Computed values

tetragonal magnesium beryllium fluoride MgBeF$_4$ (I4$_1$/amd, #141) was studied in DFT (r2SCAN), where its volume per atom equals 9.6 Å³/atom. Within r²SCAN+rVV10, monoclinic NiPS$_3$ (C2/m, #12) is found to have a volume per atom of 18.5 Å³/atom.